{"compound": "cyclo[CH(SiI)CHCHCHCH] ring adsorbed on the Si-terminated TiSi2(111) surface (C54 structure)", "method": "rev-vdW-DF2", "remark": "some starts fell apart, so it may be short-lived", "shortest bond from adsorbate Si to surface Si [Å]": 2.49, "shortest bond from adsorbate Si to surface Ti [Å]": 2.50, "I-Si bond length within the adsorbate [Å]": 2.58, "Si-C bond length within the adsorbate [Å]": 1.99, "longest C-C bond length within the adsorbate [Å]": 1.48}
{"compound": "SiH2Cl adsorbed on Si-terminated tetragonal MoSi2(112) precovered with 12.1 O per nm²", "system": "1.24 nm² cell", "method": "rev-vdW-DF2", "remark": "the surface itself rearranges; the layer has a lower arrangement that the search missed; may include a further rebuilding of the surface", "shortest bond from adsorbate Si to surface Si [Å]": 2.38, "shortest bond from adsorbate Cl to surface Si [Å]": 2.63, "Si-H bond length within the adsorbate [Å]": 1.49, "Si-Cl bond length within the adsorbate [Å]": 2.14}
{"compound": "SiCl2 adsorbed on (111)-oriented NiSi with Ni/Si termination after predeposition of 13.0 Si atoms/nm²", "system": "A = 1.16 nm²", "method": "rev-vdW-DF2", "shortest bond from adsorbate Si to surface Si [Å]": 2.40, "Cl-Si bond length within the adsorbate [Å]": 2.09}